formula  space group  system  functional  remark  surface energy per unit area [J m⁻²]
Hf$_{3}$O(10$\bar{1}$1) surface  R$\bar{3}$c  -  r2SCAN  -  2.24
Zn4Sb2Te3  P2221  (100) surface  r2SCAN+rVV10  -  0.49
HgCaO$_{2}$(111) surface  Cmcm  -  r2SCAN  may be polar  0.88
ZnCdGe$_{2}$As$_{4}$(101) surface  I$\bar{4}$  -  r2SCAN  -  0.63
Si$_{19}$As$_{4}$(02$\bar{2}$1) surface  P3m1  -  r2SCAN  -  1.29
FeMn$_{4}$As$_{4}$(210) surface  I4/m  -  r2SCAN  -  0.58
Al$_{2}$RuNi(100) surface  P4/mmm  spin-unpolarized  r2SCAN  -  2.33
Be$_{3}$ZnTe$_{4}$(210) surface  C2  -  r2SCAN  -  0.40